Simulation summary

formula & symmetry & theory & remark & formation energy [eV/atom] \\
\hline
V$_2$S$_3$ & R$\bar{3}$c, #167 & DFT (LDA) & doubtful: it includes the strain energy of another functional's geometry & -1.22 \\
Y$_3$NiIn$_5$ & P$\bar{6}$2m, #189 & DFT-HSE06 & doubtful: it includes the strain energy of another functional's geometry & -0.61 \\
Ba$_2$SnPbRh$_2$Ge$_4$ & Amm2, #38 & PET-OMat-S (machine-learned potential) & - & -0.50 \\
VSe & Pnma, #62 & DFT (LDA) & doubtful: it includes the strain energy of another functional's geometry & -0.65 \\